Calculated properties

Formula, Symmetry, System, Theory, Remark, Result
(0 1 1) Ag2La surface, "Imma, orthorhombic", "top layer LaAg, then Ag", r²SCAN, -, half the trace of the surface stress tensor (tensile positive) 0.3 N/m
3R-MoTe2, -, "Te self-interstitial, in the growth that favours it most", r2SCAN+rVV10 with HSE06 band edges, further charges may be stable, midgap formation energy 3.77 eV